DFT results

[PBEsol] zirconium nitride (Fm-3m), under [100] uniaxial compressive stress (remark: past the first instability in r2SCAN): true compressive stress (at 14% compressive strain) = 170.5 GPa, true compressive stress (at 16% compressive strain) = 215.8 GPa, true compressive stress (at 18% compressive strain) = 265.9 GPa, true compressive stress (at 20% compressive strain) = 317.4 GPa, true compressive stress (at 22% compressive strain) = 356.8 GPa, true compressive stress (at 24% compressive strain) = 358.2 GPa